gaseous Ni(EtCp)F, name: (ethylcyclopentadienyl)fluoronickel by G0W0@ωB97X-D3(BJ)//ωB97X-D3(BJ) (remark: not checked against measurements) => vertical ionization energy from occupied level 37 (counted from the HOMO, degenerate levels as one) 18.7 eV, vertical ionization energy from occupied level 38 (counted from the HOMO, degenerate levels as one) 20.8 eV, vertical ionization energy from occupied level 39 (counted from the HOMO, degenerate levels as one) 22.9 eV, vertical ionization energy from occupied level 40 (counted from the HOMO, degenerate levels as one) 25.0 eV, vertical ionization energy from occupied level 41 (counted from the HOMO, degenerate levels as one) 27.7 eV, vertical ionization energy from occupied level 42 (counted from the HOMO, degenerate levels as one) 33.6 eV
gaseous CoF(iPr-amd), name: (N,N'-diisopropylacetamidinato)fluorocobalt by G0W0@ωB97X-D3(BJ)//ωB97X-D3(BJ) (remark: not checked against measurements) => vertical ionization energy from occupied level 37 (counted from the HOMO, degenerate levels as one) 15.3 eV, vertical ionization energy from occupied level 38 (counted from the HOMO, degenerate levels as one) 15.5 eV, vertical ionization energy from occupied level 39 (counted from the HOMO, degenerate levels as one) 15.7 eV, vertical ionization energy from occupied level 40 (counted from the HOMO, degenerate levels as one) 15.7 eV, vertical ionization energy from occupied level 41 (counted from the HOMO, degenerate levels as one) 16.5 eV, vertical ionization energy from occupied level 42 (counted from the HOMO, degenerate levels as one) 16.6 eV